Relaxed structures from a DFT study of Be on Ga's site next to Si on Ga's site in GaN (P63mc)

They can include metastable forms, forms that only their symmetry keeps from distorting, and reference structures, such as a clean host or a free molecule. Many lattices were held, and may come from another functional. Learned potentials proposed many of the starting structures, and made any amorphous part.

A supercell with the defect (1 Be, 34 Ga, 36 N and 1 Si atoms), relaxed in r2SCAN:
72
Lattice="-7.9599 2.7574 5.1846 7.9599 -2.7574 5.1846 4.7759 8.2721 5.1846" pbc="T T T"
N 0.011 1.813 1.957
Ga -1.598 0.919 2.595
Ga 1.612 0.877 2.562
N 6.362 -1.84 4.542
N 1.587 0.923 4.527
N 4.77 0.922 4.549
N 0.006 3.676 4.55
N -1.629 0.931 4.562
N -3.185 3.669 4.552
N 3.199 3.694 4.55
Ga 4.778 -0.922 5.163
Ga -3.266 1.826 5.173
Ga -0.011 1.833 5.185
Ga 3.173 1.849 5.191
Ga 6.379 1.831 5.184
Ga -1.594 4.586 5.185
Ga 1.6 4.602 5.189
Ga 4.804 4.642 5.173
Ga 3.258 7.346 5.182
N 4.764 -0.924 7.117
N -0.021 1.824 7.145
N 3.167 1.833 7.149
N 6.382 1.852 7.144
N -4.783 4.605 7.134
N -1.605 4.571 7.143
N 1.588 4.601 7.146
N 4.78 4.589 7.134
N 6.511 7.272 7.124
N 0.007 7.368 7.116
N 3.218 7.351 7.143
N -3.323 1.764 7.188
N 7.964 4.754 7.19
Ga 4.83 6.432 7.746
Ga -1.611 0.905 7.782
Ga 1.583 0.884 7.822
Ga 4.772 0.922 7.775
Ga 7.97 0.906 7.778
Ga -3.213 3.678 7.784
Ga 0.001 3.665 7.786
Ga 3.183 3.677 7.782
Ga 6.366 3.694 7.784
Ga 9.565 3.704 7.787
Ga -4.778 6.448 7.779
Ga -1.584 6.43 7.775
Ga 1.604 6.447 7.777
Si 7.934 6.451 7.75
Ga -0.022 9.207 7.805
N 7.958 6.437 9.552
N 0.007 3.648 9.739
N 3.176 3.665 9.739
N 6.375 3.679 9.735
N 9.58 3.689 9.736
N -1.574 6.43 9.738
N 4.774 6.43 9.71
N 1.57 6.458 9.744
N -0.107 9.252 9.742
N 1.593 0.783 9.774
N -3.061 9.252 9.776
Ga 7.976 4.599 10.347
Ga 6.359 7.357 10.334
Be -1.565 10.091 10.308
Ga 0.035 1.781 10.363
Ga 3.144 1.796 10.357
Ga 1.583 4.602 10.366
Ga 4.769 4.594 10.377
Ga -0.024 7.426 10.357
Ga 3.186 7.352 10.366
N 1.579 4.625 12.325
N 4.782 4.603 12.334
N 3.201 7.347 12.325
N 6.377 7.348 12.27
Ga 4.813 6.447 13.008

A supercell with the defect (1 Be, 34 Ga, 36 N and 1 Si atoms), relaxed in HSE06:
72
Lattice="-7.9599 2.7574 5.1846 7.9599 -2.7574 5.1846 4.7759 8.2721 5.1846" pbc="T T T"
N 0.011 1.814 1.958
Ga -1.597 0.919 2.594
Ga 1.612 0.878 2.563
N 6.363 -1.84 4.543
N 1.587 0.923 4.528
N 4.771 0.922 4.55
N -1.628 0.931 4.563
N -3.185 3.669 4.553
N 0.006 3.677 4.551
N 3.199 3.693 4.551
Ga 4.78 -0.921 5.161
Ga -3.266 1.827 5.171
Ga -0.011 1.833 5.185
Ga 3.174 1.849 5.191
Ga 6.379 1.832 5.184
Ga -1.595 4.586 5.184
Ga 1.6 4.601 5.188
Ga 4.805 4.642 5.173
Ga 3.258 7.347 5.182
N 4.765 -0.924 7.117
N -0.022 1.824 7.145
N 3.168 1.833 7.149
N 6.382 1.852 7.145
N -4.783 4.605 7.135
N -1.606 4.571 7.144
N 1.587 4.6 7.146
N 4.779 4.589 7.135
N 6.509 7.272 7.129
N 0.007 7.367 7.116
N 3.218 7.351 7.144
N -3.322 1.764 7.188
N 7.964 4.753 7.191
Ga 4.828 6.431 7.746
Ga -1.61 0.903 7.783
Ga 1.584 0.883 7.82
Ga 4.772 0.921 7.774
Ga 7.969 0.906 7.778
Ga -3.213 3.68 7.785
Ga 0.001 3.664 7.785
Ga 3.183 3.677 7.782
Ga 6.365 3.694 7.784
Ga 9.568 3.704 7.788
Ga -4.778 6.448 7.778
Ga -1.585 6.43 7.774
Ga 1.604 6.446 7.776
Si 7.934 6.451 7.75
Ga -0.022 9.207 7.802
N 7.958 6.436 9.554
N 0.007 3.65 9.74
N 3.176 3.666 9.74
N 6.375 3.678 9.735
N 9.58 3.689 9.736
N -1.574 6.431 9.738
N 4.774 6.43 9.711
N 1.57 6.458 9.744
N -0.103 9.25 9.74
N 1.593 0.789 9.773
N -3.066 9.25 9.774
Ga 7.975 4.596 10.346
Ga 6.357 7.358 10.332
Be -1.564 10.091 10.307
Ga 0.035 1.782 10.363
Ga 3.145 1.795 10.357
Ga 1.583 4.602 10.366
Ga 4.769 4.594 10.376
Ga -0.024 7.427 10.355
Ga 3.185 7.352 10.366
N 1.579 4.625 12.326
N 4.782 4.603 12.334
N 3.2 7.348 12.326
N 6.377 7.348 12.269
Ga 4.814 6.447 13.006

A supercell with the defect (1 Be, 34 Ga, 36 N and 1 Si atoms), relaxed in PBEsol:
72
Lattice="-7.9599 2.7574 5.1846 7.9599 -2.7574 5.1846 4.7759 8.2721 5.1846" pbc="T T T"
N 0.01 1.814 1.956
Ga -1.597 0.919 2.595
Ga 1.611 0.88 2.562
N 6.362 -1.84 4.542
N 1.587 0.923 4.526
N 4.77 0.922 4.549
N 0.006 3.676 4.55
N 3.199 3.693 4.55
N -1.627 0.93 4.561
N -3.185 3.67 4.551
Ga 4.778 -0.921 5.163
Ga -3.264 1.826 5.17
Ga -0.011 1.832 5.185
Ga 3.173 1.849 5.191
Ga 6.379 1.831 5.184
Ga -1.595 4.586 5.184
Ga 1.6 4.601 5.188
Ga 4.804 4.642 5.173
Ga 3.257 7.346 5.182
N 4.764 -0.924 7.117
N -0.02 1.824 7.145
N 3.166 1.833 7.149
N 6.381 1.851 7.143
N -4.783 4.606 7.134
N -1.605 4.572 7.143
N 1.588 4.6 7.145
N 4.779 4.589 7.133
N 6.503 7.276 7.109
N 0.007 7.368 7.117
N 3.217 7.351 7.142
N -3.316 1.768 7.184
N 7.964 4.746 7.186
Ga 4.827 6.432 7.746
Si 7.934 6.452 7.746
Ga -1.609 0.904 7.783
Ga 1.584 0.884 7.825
Ga 4.772 0.922 7.774
Ga 7.969 0.906 7.778
Ga -3.212 3.681 7.784
Ga 0.002 3.664 7.786
Ga 3.183 3.677 7.782
Ga 6.365 3.693 7.784
Ga 9.567 3.702 7.787
Ga -4.777 6.448 7.779
Ga -1.584 6.431 7.775
Ga 1.604 6.446 7.776
Ga -0.022 9.207 7.807
N 7.957 6.437 9.557
N 0.006 3.649 9.739
N 3.177 3.666 9.739
N 6.375 3.678 9.734
N 9.58 3.689 9.735
N -1.574 6.43 9.737
N 4.775 6.43 9.709
N 1.571 6.457 9.743
N -0.106 9.252 9.745
N 1.592 0.784 9.776
N -3.062 9.252 9.778
Ga 7.975 4.597 10.348
Ga 6.358 7.358 10.336
Be -1.566 10.091 10.327
Ga 0.035 1.782 10.363
Ga 3.144 1.796 10.357
Ga 1.583 4.601 10.366
Ga 4.769 4.594 10.377
Ga -0.023 7.425 10.355
Ga 3.186 7.351 10.366
N 1.579 4.624 12.325
N 4.782 4.604 12.333
N 3.202 7.347 12.325
N 6.377 7.348 12.271
Ga 4.814 6.447 13.011

A supercell with the defect (1 Be, 34 Ga, 36 N and 1 Si atoms), relaxed in RPBE:
72
Lattice="-7.9599 2.7574 5.1846 7.9599 -2.7574 5.1846 4.7759 8.2721 5.1846" pbc="T T T"
N 0.009 1.812 1.957
Ga -1.6 0.92 2.596
Ga 1.611 0.875 2.557
N 6.36 -1.839 4.542
N 1.586 0.922 4.522
N -1.632 0.932 4.563
N 4.769 0.922 4.55
N -3.185 3.67 4.552
N 0.007 3.676 4.551
N 3.201 3.696 4.551
Ga 4.774 -0.922 5.162
Ga -3.269 1.827 5.172
Ga -0.011 1.831 5.185
Ga 3.171 1.85 5.191
Ga 6.379 1.829 5.184
Ga -1.594 4.586 5.185
Ga 1.6 4.603 5.189
Ga 4.807 4.644 5.172
Ga 3.262 7.346 5.182
N 4.761 -0.925 7.117
N -0.019 1.822 7.146
N 6.382 1.851 7.144
N -4.784 4.607 7.133
N -1.605 4.57 7.144
N 1.587 4.602 7.146
N 4.78 4.587 7.133
N 6.511 7.272 7.09
N 0.008 7.37 7.116
N 3.219 7.352 7.143
N -3.322 1.765 7.186
N 3.163 1.832 7.151
N 7.965 4.753 7.188
Ga 4.832 6.433 7.739
Si 7.933 6.452 7.742
Ga -1.612 0.904 7.781
Ga 1.582 0.88 7.83
Ga 4.772 0.922 7.774
Ga 7.97 0.904 7.779
Ga -3.213 3.679 7.784
Ga 0.002 3.663 7.786
Ga 3.183 3.678 7.783
Ga 6.368 3.694 7.783
Ga 9.566 3.705 7.787
Ga -4.778 6.45 7.778
Ga -1.583 6.43 7.774
Ga 1.605 6.448 7.777
Ga -0.025 9.208 7.812
N 7.954 6.439 9.544
N 0.008 3.645 9.74
N 3.176 3.664 9.74
N 6.376 3.679 9.735
N 9.583 3.691 9.736
N -1.572 6.428 9.738
N 4.775 6.43 9.704
N 1.569 6.459 9.744
N -0.12 9.26 9.75
N 1.592 0.766 9.785
N -3.046 9.26 9.787
Ga 7.976 4.602 10.346
Ga 6.358 7.357 10.333
Be -1.563 10.09 10.338
Ga 0.036 1.778 10.362
Ga 3.141 1.793 10.356
Ga 1.582 4.603 10.366
Ga 4.769 4.595 10.377
Ga -0.024 7.429 10.357
Ga 3.188 7.351 10.366
N 1.578 4.626 12.325
N 4.783 4.606 12.335
N 3.205 7.345 12.326
N 6.378 7.348 12.267
Ga 4.818 6.449 13.017
